Computed values

| Crystal | Case | Functional | Remark | Result |
|---|---|---|---|---|
| reduced-density amorphous InGaZnO4 (ρ = 5.53 g cm⁻³) | O atom (neighbours Ga at 1.86 Å (which has 4 O), Zn at 1.88 Å (4 O), Zn at 1.98 Å (4 O)), no defects, quench #5, broadening = 1 eV, energy calibrated to expt. ZnO peak | r2SCAN with a full core hole | such values missed their lab check; a learned potential made the glass | O K-edge absorption onset at a cross section of 0.25 Mb 532.19 eV; absorption-weighted mean photon energy ⟨E⟩ at the O K edge from 528 to 548 eV 538.71 eV; position of the 1st of 4 absorption peaks at the O K edge 533.9 eV; photon energy of O K-edge absorption peak 2 of 4 535.9 eV; O K-edge XANES peak position (peak 3 of 4) 539.5 eV; O K-edge XANES peak energy (peak 4 of 4) 544.6 eV |
| F-43m AlSb with [Sn_Al] = 1.1×10²¹ cm⁻³ (6.25% of Al sites) | ordered neutral dopants, r2SCAN+rVV10 lattice parameters of the pristine host, spin-orbit coupling neglected | LAK on r2SCAN geometries | not checked against measurements; its carriers are neither clearly free nor bound; the conduction band edge is ill-defined | change in energy on doping of the lowest minority-spin level arising from the splitting of the conduction band edge -0.181 eV; spectral weight of the lowest level of the split conduction band edge (minority spin) 56 %; shift of the second-lowest minority-spin CBM-derived level upon doping 0.098 eV; CBM spectral weight in the second lowest of its split levels (minority spin) 42 % |